Computed values

compound & case & functional & remark & E$_{HOMO}$ of the slab's top half (vs. vacuum level) [eV] & E$_{CBM}$ − E$_{vac}$ for the slab's top half [eV] \\
\hline
β-Si$_{3}$N$_{4}$(0001) (6.0 NH$_{2}$/nm², 6.0 NH/nm²) after uptake of 0.7 HF/nm² & 1.50 nm² cell & r²SCAN+rVV10 & - & -4.64 & -0.62 \\
O-adsorbed GaAs(110) (θ = 0.7 O/nm², initially adsorbate-free surface) & 1.35 nm² cell & HSE06//r²SCAN+rVV10 & a rebuilt layer, which a real surface needn't reach; r2SCAN+rVV10 missed its lab check on level shifts & -5.33 & -4.07 \\
anatase TiO$_{2}$(001) with 10.9 HCl per nm² adsorbed on the clean surface & 1.28 nm² cell & HSE06//r²SCAN+rVV10 & a rebuilt layer, which a real surface needn't reach; the starting surface has a lower form & -8.74 & -5.33 \\
4H-SiC(0001), with one H on each top Si atom, after replacing 3.1 H per nm² by Br & 0.98 nm² cell & r²SCAN+rVV10 & on the hexagonally stacked one of this polytype's two terraces; this method missed its lab check on level shifts & -6.75 & -3.67 \\
S-substituted monoclinic WO$_{3}$(001) (1.8 O/nm² replaced, initially bare surface) & 1.08 nm² cell & r²SCAN+rVV10 & - & -7.70 & -6.41 \\
Cl-adsorbed GaN(10$\bar{1}$0) (θ = 4.1 Cl/nm², initially adsorbate-free surface) & 0.99 nm² cell & r²SCAN+rVV10 & - & -6.77 & -4.73 \\